Calculated properties

CuIn2GeO6 (P-6m2), +1.5% biaxial strain in the (11-20) plane
functional: DFT (LDA)
maximum site-projected spin moment: 0.579 Bohr magnetons
strain energy: 2.465 meV/atom
mean in-plane stress (negative in compression): 2.611 GPa